DFT results

Crystal, Symmetry, Theory, Result
RhNi3As4Se4, P1, r2SCAN, bulk modulus B 101 GPa
V3Ca5O13, P-6, r2SCAN+U, atomic volume 14.1 Å³ per atom
Al2CuLi6, R-3m, r2SCAN, D_calc 1.92 g cm⁻³; decomposition energy (negative if stable) 37 meV atom⁻¹; E_coh 2.39 eV atom⁻¹; DOS(EF) 0.37 per eV per atom
HfZrIr2Sb2, P-4m2, r2SCAN, elastic shear modulus 77.5 GPa; Young's modulus E 201 GPa